Computed values

According to r²SCAN, La31 Sr1 [Pm-3m, #221] has a calculated band gap E_g of 0.00 eV.
According to r2SCANh, HgZn3S4 [Pmn21] has a calculated band gap E_g of 2.39 eV.
According to r²SCAN, Ge1 Sc2 Se1 [I41/amd, #141] has a density of 4.83 g/cm3, an energy above the convex hull of competing phases of -5 meV atom⁻¹, an E_coh of 5.05 eV per atom and a total DOS at the Fermi energy of 0.14 per eV per atom.
According to r2SCAN+rVV10, La5 Pb1 Te4 [I4/m, #87] has a magnetization M of 0.00 μB per atom.